DFT results

F4Na2NpO2 (space group C2/m, no. 12) by r²SCAN → ΔE_hull 28 meV/atom, cohesive energy Ec 4.84 eV per atom, crystal density 5.15 g/cm3, DFT+SOC formation energy -3.113 eV per atom